Computed values

La-Y-Al compound LaYAl2 in Amm2 by PET-OMat-S (machine-learned potential) -> elastic Debye temperature θ_D 282.3 K
In3Al2As2Sb3 in R3m by PET-OMAD-S (machine-learned potential) -> elastic Debye temperature θ_D 228.3 K
Nb-Rh-Cu-Ni compound NbRhCu2Ni2 in Imm2 by DFT (PBEsol) -> elastic Debye temperature θ_D 469.0 K
ZnSe in R3m by r2SCAN meta-GGA -> elastic Debye temperature θ_D 278.7 K; vs experimental value: ZnSe (sphalerite, F-43m): Debye temperature 278 K (0 K)
Ag4Cl2IBr in Ama2 by PET-MAD-S 1.6 (machine-learned potential) -> elastic Debye temperature θ_D 93.85 K
calcium magnesium oxide Ca2MgO3 in Immm by HSE06 hybrid DFT -> elastic Debye temperature θ_D 711.9 K
Pt5Ga3 in Pbam by r2SCAN meta-GGA -> elastic Debye temperature θ_D 237.7 K
SnBePAs in Cc by HSE06 hybrid DFT -> elastic Debye temperature θ_D 399.4 K
Ni-Al compound NiAl2 in Fm-3m, on the lattice of PdAl2 by DFT-LDA -> elastic Debye temperature θ_D 440.9 K
Ca3STe2 in P-3m1 by HSE06 hybrid DFT -> elastic Debye temperature θ_D 293.8 K
9R-barium metagermanate in R-3m by BLYP -> elastic Debye temperature θ_D 414.4 K
Sc-Co-Fe compound Sc2Co3Fe in P63/mmc by DFT (PBEsol) -> elastic Debye temperature θ_D 407.4 K
Au8Zn3 in C2/m by r2SCAN meta-GGA -> elastic Debye temperature θ_D 178.0 K
cadmium titanium tungsten oxide CdTiWO6 in P-31c by DFT (PBEsol) -> elastic Debye temperature θ_D 410.1 K
AgMnO2 in P-1 by r2SCAN meta-GGA -> elastic Debye temperature θ_D 335.8 K
B2 uranium monoarsenide by DFT-LDA -> elastic Debye temperature θ_D 196.4 K